| compound | space group | case | method | remark | result |
|---|---|---|---|---|---|
| interstitial O at the (10 -6 -4 1)/(8 -6 -2 -9) asymmetric grain boundary (70°) of hcp Ru | - | stability rank 115 (of 137 sites, from the most stable down) by ML interatomic potential, 0.99 solute atoms per nm² of area | PBEsol + Landauer transport | the same calculation in r2SCAN missed its lab check on pure metals' clean boundaries | specific resistance added to the clean boundary's 0.066 fΩ m²; specific resistance 0.829 fΩ m²; mean electron reflection probability (incident from the (10 -6 -4 1) grain) 53.8 %; mean electron reflection probability (incident from the (8 -6 -2 -9) grain) 59.4 %; Landauer conductance per area 0.6823 ×10¹⁵ S/m² |
| aluminium nitride | #186 | ordered substitutional alloy with Be occupying 1/8 of the Al sites, wurtzite-type, uncharged Al7BeN8 cell in space group P3m1, [0001] tensile loading with all other stresses relaxed to zero | r2SCAN | - | true tensile stress (at 11.2% tensile strain) 32.2 GPa |